Computed values

At the r²SCANh level, K2PtCl6-type ZrRb$_{2}$Cl$_{6}$ shows a theoretical direct gap E$_{g}$,dir of 4.795 eV.
At the AM05 level, B2 ZnY [Pm$\bar{3}$m] (-1% (001) biaxial strain) shows a density of states within about 0.2 eV of the Fermi energy of 1.127 states/eV per atom, a mean magnitude of the group velocity on the Fermi surface of 2.914 10⁵ m/s, an E$_{strained}$ − E$_{unstrained}$ of 1.572 meV/atom and a mean in-plane stress (negative in compression) of -0.935 GPa.
According to AM05, half-Heusler PtHfGe (uniaxial strain ε = +0.8% along [001]) (remark: doubtful) has an average electron effective mass of 1.02 m_0.
According to DFT-PBE, tetragonal Al$_{2}$GaN$_{3}$ [I4/mmm] (ε = +3% along [100], all other strain components zero) (remark: doubtful) has a hole effective mass (harmonic mean over directions) of 0.551 m_0.